{"compound": "AlTaPt2", "space_group": "Pmm2", "method": "hybrid DFT (HSE06)", "D(E) averaged from about 0.2 eV below to about 0.2 eV above E_F [states/eV per atom]": 0.288, "mean magnitude of the group velocity on the Fermi surface [10⁵ m/s]": 6.789}
{"compound": "cubic ZrAl7", "space_group": "No. 225", "method": "GAM", "remark": "doubtful", "D(E) averaged from about 0.2 eV below to about 0.2 eV above E_F [states/eV per atom]": 0.542}
{"compound": "hexagonal Sc2PBi", "space_group": "No. 194", "system": "at 1.5 GPa", "method": "HISS", "D(E) averaged from about 0.2 eV below to about 0.2 eV above E_F [states/eV per atom]": 0.191}
{"compound": "tetragonal ScHfIr2", "space_group": "No. 123", "method": "DFT (r2SCAN)", "D(E) averaged from about 0.2 eV below to about 0.2 eV above E_F [states/eV per atom]": 0.398, "mean magnitude of the group velocity on the Fermi surface [10⁵ m/s]": 5.661, "orientationally averaged unscreened plasma frequency [eV]": 5.253, "bare in-plane plasma frequency ω_p,ab [eV]": 3.422, "c-axis Drude plasma frequency [eV]": 7.705, "orientation-averaged ρλ product [10⁻¹⁶ Ω m²]": 12.84}
{"compound": "tetragonal BaMgPd2Zn", "space_group": "No. 119", "method": "hybrid DFT (HSE06)", "D(E) averaged from about 0.2 eV below to about 0.2 eV above E_F [states/eV per atom]": 0.251}
{"compound": "tetragonal Ti2Ir", "space_group": "No. 140", "system": "on the lattice of Zr2Ir", "method": "DFT (PBEsol)", "D(E) averaged from about 0.2 eV below to about 0.2 eV above E_F [states/eV per atom]": 1.316}
{"compound": "rhombohedral Ca2Rh3As", "space_group": "No. 166", "method": "HSE12s", "D(E) averaged from about 0.2 eV below to about 0.2 eV above E_F [states/eV per atom]": 0.382, "G_H [GPa]": 52.96, "modulus of elasticity (Hill average) [GPa]": 139.6, "C11 [GPa]": 211.4, "C12 [GPa]": 68.83, "C13 [GPa]": 91.63}
{"compound": "VW", "space_group": "Fd-3m", "method": "OFR2", "D(E) averaged from about 0.2 eV below to about 0.2 eV above E_F [states/eV per atom]": 0.926, "mean magnitude of the group velocity on the Fermi surface [10⁵ m/s]": 4.970}